Calculations on Bi2Ti3ScP2 (P-6m2) (P3m1 chemical order, 28% hetero-pairs) with HSE06 (remark: doubtful: it includes the strain energy of another functional's geometry) yield an enthalpy of formation of -0.93 eV/atom.

Calculations on TaMg2Se3 (P-3m1) with HSE06 (remark: doubtful: it includes the strain energy of another functional's geometry) yield an enthalpy of formation of -0.83 eV/atom.

With SevenNet-l3i5 (machine-learned potential), we obtain for Pt2CoRh21 (Immm) an enthalpy of formation of 0.00 eV/atom.

Calculations on Zr2TiPtSe8 (P2/m) with rev-vdW-DF2 yield an enthalpy of formation of -1.01 eV/atom.

Calculations on CoAg2Cu3Sn6 (P3m1) with PET-OMat-S (machine-learned potential) yield an enthalpy of formation of 0.00 eV/atom.

Calculations on Pb2Sn2SeTe3 (C2/m) with PBEsol yield an enthalpy of formation of -0.36 eV/atom.

Calculations on Pt9Co2Mn (P4/mmm) with HSE06 yield an enthalpy of formation of -0.46 eV/atom.

Calculations on SbBSe (R-3m) with LDA (remark: doubtful: it includes the strain energy of another functional's geometry) yield an enthalpy of formation of 0.48 eV/atom.

Calculations on In3GaAs2Sb2 (Pm) with WC (remark: doubtful: it includes the strain energy of another functional's geometry) yield an enthalpy of formation of -0.11 eV/atom.

With MACE-MPA-0 (machine-learned potential), we obtain for Sn3AgNi3 (Cm) an enthalpy of formation of -0.10 eV/atom.

With r2SCAN, we obtain for YCuS2 (P-4m2) an enthalpy of formation of -1.41 eV/atom.

With PBEsol, we obtain for In7As5Sb2 (R3m) an enthalpy of formation of -0.14 eV/atom.